Calculated properties

HSE06 ΔSCF on r2SCAN+rVV10 geometries gives a surface O atom (bonded to Si; accepting an H bond from N, accepting 2 H bonds from O; 0.3 Å below the adsorbate-free surface's top heavy atom) beside reacted N,N'-dimethyl-2,4-pentanediimine (enamine) (turned into C7H15N2 (with H from the slab, with no bond to the surface)) on α-cristobalite SiO2(101) surface with 4.9 single silanol groups per nm² (coverage 0.61 × 10¹⁴ cm⁻²) (remark: its lab check passed, but had no case like this; other products may be lower) a core-level O 1s binding energy (from the vacuum level of the adsorbate-free surface, calibrated to one measured line) of 535.30 eV and a core-level O 1s binding-energy shift (relative to the substrate's own line) of -2.65 eV.